As substituting for Si at the Σ7 (321)[-111] symmetric tilt grain boundary in diamond-cubic Si (substituting for Si 1.6 Å from the boundary plane, charge +1, one solute atom per 1.66 nm²) was studied in DFT-r2SCAN (remark: not checked against measurements; no finite-size charge correction), where its segregation energy ΔE_seg from a bulk Si substitutional site (negative if bound) equals -0.14 eV.